We ran r2SCAN on an In atom (neighbours O at 2.11, 2.16, 2.16, 2.22, 2.26 and 2.28 Å; nearest metal Zn at 2.97 Å; 5.42 Å from the defect) at an O vacancy (charge +1; the missing O was bonded to 1 In and 2 Zn; nearest metals Zn at 1.7 Å, Zn at 2.0 Å, In at 2.4 Å, In at 3.4 Å and Zn at 3.6 Å) in a-InZnO (In:Zn = 1:1) (remark: not checked against measurements; a learned potential made the glass; the structure isn't a minimum in HSE06; it may ionize in a larger cell; this method's Ga and In couplings were 30 to 70% too small in two measured radicals; the isotropic part lacks core polarization; this form is never the stable one in HSE06) and found that its isotropic part of the ¹¹⁵In hyperfine tensor is 54.4 MHz, its A_min(¹¹⁵In) (hyperfine principal value of smallest magnitude) is 52.8 MHz, its principal hyperfine parameter Aii of ¹¹⁵In (second largest in magnitude) is 52.9 MHz and its ¹¹⁵In HFCC (largest-magnitude principal component) is 57.6 MHz.
When an In atom (neighbours O at 2.03, 2.07, 2.17, 2.23 and 2.25 Å; nearest metal In at 3.01 Å; 2.63 Å from the defect) at an O vacancy (charge +1; the missing O was bonded to 4 In; nearest metals In at 2.0 Å, In at 2.4 Å, In at 2.6 Å, In at 2.6 Å and Zn at 3.3 Å) in amorphous In-Ga-Zn oxide (In:Ga:Zn = 5:1:3) is calculated with LAK on r2SCAN geometries (remark: not checked against measurements; a learned potential made the glass; it may ionize in a larger cell; the isotropic part lacks core polarization), the isotropic part of the ¹¹⁵In hyperfine tensor is 43.0 MHz, the A_min(¹¹⁵In) (hyperfine principal value of smallest magnitude) is 32.0 MHz, the principal hyperfine parameter Aii of ¹¹⁵In (second largest in magnitude) is 36.0 MHz and the ¹¹⁵In HFCC (largest-magnitude principal component) is 62.0 MHz.